Simulation summary

Formula; Symmetry; lab value; Theory; Calculated band gap E_g [eV]
3C-SiC; F-43m, #216; band gap 2.2 eV (3C, 298 K); B3LYP; 2.99